DFT results

| Compound | Symmetry | Case | Functional | Remark | Result |
|---|---|---|---|---|---|
| α-cristobalite SiO2(101) with 4.9 single silanols per nm² | - | Al atom (in C3H7AlO; bonded to O, and to 2 O of the surface) of the adsorbed product of the step O-AlMe(OiPr)* + H → O-Al(OiPr)* + CH4 (earlier: AlMe2(OiPr) monomer binds at O-H and loses Me as CH4), coverage 0.61 per nm² | r2SCAN+rVV10 | the product may have lower forms | bond length Al-O 1.74 Å; shortest bond length Al-O (to the surface) 1.73 Å; longest bond length Al-O (to the surface) 2.00 Å; height above the adsorbate-free surface's top heavy atom 0.9 Å |
| magnesium–chlorine neutral-atom pair in isolation | - | lowest-lying electronic state obtained | scalar-relativistic r2SCAN | - | highest occupied orbital energy (1.5 Å apart) -4.20 eV; highest occupied orbital energy (1.6 Å apart) -4.32 eV; highest occupied orbital energy (1.8 Å apart) -4.57 eV; highest occupied orbital energy (2 Å apart) -4.84 eV |
| zinc-blende InP | F-43m | Sb atom occupying an In lattice site (Sb_In) | HSE06 | - | emission width at 300 K (hole capture at charge +1) 0.32 eV |
| an isolated pair of neutral Pd and Ir atoms | - | lowest electronic state found, relative to the separate atoms | scalar-relativistic ωB97M-V | not checked against measurements | interaction energy (0.9 Å apart) 419.4 eV; interaction energy (1 Å apart) 253.8 eV |
| gas-phase negative ion formation via e⁻ + SiH2FCl → SiH2F + Cl⁻ | - | - | B2GP-PLYP-D3(BJ)//ωB97X-D3(BJ) | not checked against measurements | thermochemical threshold energy at 0 K 1.31 eV |
| monoclinic O2Zr | - | Cr atom occupying a Zr lattice site (Cr_Zr), overall spin moment 3 μB when the defect charge is -1, 4 μB when it is -2 | r2SCAN | the host also self-traps holes; such energies were too low in their lab check | vertical emission energy if radiative (hole capture at charge -2) 1.93 eV |
| amorphous Ga-Zn oxide (Ga:Zn = 1:5) | - | O atom (neighbours Zn at 1.91 Å (which has 4 O), Ga at 1.94 Å (4 O), Zn at 1.95 Å (4 O), Zn at 2.00 Å (3 O); 2.83 Å from the defect) at an O vacancy holding one H (charge +1; as H on metal; the missing O was bonded to 4 Zn; nearest metals Zn at 1.8 Å, Zn at 1.9 Å, Zn at 1.9 Å, Zn at 2.7 Å and Ga at 3.8 Å) | LAK ΔSCF on r2SCAN geometries | not checked against measurements; a learned potential made the glass; without the cell's charged background, about 0.2 eV higher per unit of positive charge | core-level O 1s binding-energy shift (relative to its element's mean in the defect-free film) 0.83 eV |
| Ru20Al80 with an amorphous structure | - | melt-quench model | PBEsol | a learned potential made the glass | typical distance from Ru to the nearest Ru 3.13 Å; typical distance from Ru to the nearest Al 2.47 Å; typical distance from Al to the nearest Al 2.63 Å |
| gas-phase dissociation SiEt(OMe)3 → SiEt(OMe)2 + OCH3 | - | - | ωB97M-V//ωB97X-D3(BJ) | not checked against measurements | bond dissociation energy at 0 K 5.26 eV |
| hexagonal Si2Ta (10-11) | P6422 | outer planes as cut: Si/TaSi/Ta/TaSi at depths of 0.0/0.5/1.1/1.7 Å | r2SCAN+rVV10//rev-vdW-DF2 | not checked against measurements | surface energy (at mid-range chemical potentials) 2.50 J/m2 |
| mixed H/I-terminated Si(100)-(2×1), made from the one-H-per-dimer-atom surface by replacing 1.7 H per nm² with I | - | simulation cell with a 1.18 nm² cross-section parallel to the surface | RPBE//r2SCAN+rVV10 | r2SCAN+rVV10 missed its lab check on level shifts | shift of the vacuum level from the unmodified surface (against the potential deep in the slab) 0.32 eV |
| single Cl atom inserted into amorphous Ta36Si14N50 | - | in one cell, at the highest saddle of the easiest endless path, with nearby atoms Ta 2.25, N 2.30, Ta 2.31, Ta 2.45, N 2.53, Ta 2.79 Å away, without zero-point energy | r2SCAN | not checked against measurements; for H in metallic glasses such barriers are mostly above the measured ones; a learned potential made the glass | activation energy of permeation (per atom, from Cl2 gas) 3.74 eV |
| gaseous Hf(OC6H5)Cl3 | - | - | ωB97X-D3(BJ) | - | dipole moment 2.77 D |
| Cu_5/TiN(100) (clean surface) | - | lowest-energy structure lying parallel to the surface | r2SCAN+rVV10 | the flat form isn't level | shortest Cu-Cu distance within the cluster 2.33 Å; shortest distance to a surface N atom 1.93 Å; net Bader charge on the cluster -0.41 e; net Hirshfeld spin moment on the cluster 0.0 μB; adhesion energy against the free cluster frozen in this shape (positive if bound) 5.45 eV |
| orthorhombic P7Pd9Zr5 | Amm2 | DFT-r2SCAN optimised structure, a0 < c0 < b0 | r2SCAN with spin–orbit coupling + Boltzmann transport with a constant mean free path | the same calculation in r2SCAN missed its lab check; a component's sign depends on the scattering that is assumed | ordinary weak-field Hall coefficient at 295 K (negative if electron-like) (field along a) 5.46 ×10⁻¹⁰ m³/C; ordinary weak-field Hall coefficient at 295 K (negative if electron-like) (field along b) -1.43 ×10⁻¹⁰ m³/C; ordinary weak-field Hall coefficient at 295 K (negative if electron-like) (field along c) 38.3 ×10⁻¹⁰ m³/C; ordinary weak-field Hall coefficient at 295 K (negative if electron-like) (averaged over directions) 14.1 ×10⁻¹⁰ m³/C |
| the gas-phase dissociative ionization e⁻ + AlMe3 → AlMe2⁺ + CH3 + 2 e⁻ | - | - | CCSD(T)//ωB97X-D3(BJ) | not checked against measurements | thermochemical threshold energy at 0 K 9.71 eV |
| the gas-phase ion-pair formation e⁻ + SOF4 → SF4⁺ + O⁻ + e⁻ | - | - | r2SCAN-D4//ωB97X-D3(BJ) | not checked against measurements | thermochemical threshold energy at 0 K 13.75 eV |
| hexagonal B2Zr | P6/mmm | neutral Zr vacancy (V_Zr), rich conditions defined by equilibrium with the elemental solids or by vacancy formation energies falling to zero, other intermetallic or compound phases disregarded | r2SCAN | not checked against measurements; may not be converged with the cell's size | formation energy (Zr-rich) 5.22 eV; formation energy (B-rich) 2.02 eV |
| N diffusion into the Ru(0001) surface | - | 5.2 nitrogen adatoms per square nanometer (3 per cell), all left on the surface but the most weakly bound, which moves from its best surface site to its best buried site no deeper than 2.15 Å | RPBE on rescaled rev-vdW-DF2 geometries | not checked against measurements | overall barrier (without zero-point energy) 2.81 eV |
| GaN, layered hexagonal, buckling suppressed by constraint, La dopant on 16.7% of cation sites | - | fully relaxed Ga40La8N48 supercell, one special quasi-random structure | HSE06 on r2SCAN+rVV10 geometries | not checked against measurements | highest filled level relative to the wurtzite phase's (aligned at the anions) 0.05 eV; lowest empty level relative to the wurtzite phase's (aligned at the anions) -0.17 eV |
| aqueous cleavage of the Si-Ge bond of Si(OSiH3)2(GeH3)-GeH3 (a cluster model of SiGe under its native oxide) by HF | - | extra explicit waters: 3, etchant: 1 M, mechanism: associative | ωB97M-V/SMD//B3LYP-D4 | this method missed its lab check | Gibbs energy of the reactant complex relative to the separated reactants (25 °C) 31.0 kJ/mol; Gibbs energy of the first transition state relative to the separated reactants (Si-F forms and 2 H transfers, 25 °C) 49.1 kJ/mol; Gibbs energy of the first intermediate relative to the separated reactants (adduct, 25 °C) 44.7 kJ/mol; Gibbs energy of the second transition state relative to the separated reactants (Si-Ge breaks, 25 °C) 65.1 kJ/mol; Gibbs energy of the second intermediate relative to the separated reactants (with the bond broken and a new group on the center, 25 °C) 31.0 kJ/mol; Gibbs energy of the product complex relative to the separated reactants (25 °C) -86.7 kJ/mol |
| gas-phase reaction Ta((CH3)3CN)(N(CH3)2)3 + H2O → Ta((CH3)3CNH)(N(CH3)2)3(OH) | - | - | PW6B95-D3(BJ)//ωB97X-D3(BJ) | not checked against measurements | activation enthalpy at 298 K (from separated reactants, singlet path) 15.8 kJ/mol |
| surface reaction MoF5* + SiI3* ⟶ MoF4* + SiFI3* on the Si-terminated Mo3Si(110) slab | - | - | rev-vdW-DF2 | this method puts whole depositions too far uphill; a bond is so stretched that an adsorbate may be little more than its pieces | reaction energy (each species adsorbed separately) -0.71 eV |
| 3C-CSi | F-43m | Be atom occupying a C lattice site (Be_C), neutral defect with 2 unpaired electrons, concentration 1 × 10²⁰ cm⁻³ | PBEsol (partly with r2SCAN force constants) + T-matrix and Boltzmann transport | the same calculation in r2SCAN missed its lab check; leaves out scattering by the defect's spin or reorientation; may not be converged in the phonon mesh; from a small supercell, whose images affect the defect strongly | lattice thermal conductivity at 200 K 177 W/(m K); lattice thermal conductivity at 400 K 117 W/(m K); lattice thermal conductivity at 600 K 88.9 W/(m K) |